1. ZrCo4Ge6 (space group I-42m, no. 121): PET-OMat-S (machine-learned potential) formation energy from the elements -0.3 eV per atom